First-principles data

bare MgO(100) slab, etch step CF4(g) → CF3 (on 1 Mg and 1 O) + F (on 1 Mg), with the surface's Mg-O parted (CF4 breaking its C-F bond), supercell cross-section 1.41 nm² by transition-state theory on HSE06-D3(BJ)//r2SCAN+rVV10 (remark: not checked against measurements; a lower path may exist) -> log₁₀[r(1 Torr, 25 °C)/s⁻¹] for reaction from the gas phase (r per free site) -38.0, log₁₀[r(1 Torr, 250 °C)/s⁻¹] for reaction from the gas phase (r per free site) -21.0, log₁₀[r(1 Torr, 600 °C)/s⁻¹] for reaction from the gas phase (r per free site) -11.7, log base 10 of the per-second reaction rate constant of the adsorbed species at 25 °C -30.8, log base 10 of the per-second reaction rate constant of the adsorbed species at 250 °C -12.5
substitutional Zn on the Cu sublattice at the (211) twin boundary in θ-CuAl2, one impurity atom per 0.74 nm² by r2SCAN (remark: not checked against measurements) -> solute segregation energy to the energetically preferred site from a substitutional site in bulk CuAl2 (negative if bound) -0.19 eV
AlH(CH3)2(ads) → AlH(CH3)(ads) + CH3(ads) on Al3Ti(110) (Al termination, Cl precoverage 10.0 nm⁻²), cell cross-section 1.4 nm^2 by harmonic transition-state theory on optB88-vdW//rev-vdW-DF2 (remark: the same calculation in rev-vdW-DF2 missed its lab check on clean surfaces' barriers; the surface itself rearranges; an adsorbed state may be short-lived; the layer has a lower arrangement that the search missed; may include a further rebuilding of the surface; only an estimate, as no saddle converged) -> base-10 logarithm of the forward reaction rate constant in s⁻¹ at 200 °C -0.9, base-10 logarithm of the forward reaction rate constant in s⁻¹ at 300 °C 1.2, base-10 logarithm of the forward reaction rate constant in s⁻¹ at 400 °C 2.6
Ru2Al3 (I4/mmm), Re diffusion via vacancies, occupying the Al lattice site, associated with a missing Al atom by RPBE on r2SCAN geometries (remark: not checked against measurements) -> binding energy of the solute–vacancy pair (positive values mean binding) 0.38 eV